DFT results

K4In3AlP4 (space group Pm) was studied in r2SCAN+rVV10, where its mean atomic volume equals 27.7 Å3/atom.

TlSbSe2 (space group R-3m, rhombohedral) was studied in r2SCAN+rVV10, where its bulk modulus B equals 45 GPa.

Within r2SCAN, orthorhombic LuGaO3 is found to have a mean atomic volume of 10.7 Å3/atom.

Within r2SCAN with the coupling to phonons, Mg2NbB6 (space group P6/mmm, hexagonal) is found to have an electronic specific heat coefficient γ calculated with r2SCAN of 6.03 mJ/(mol K²).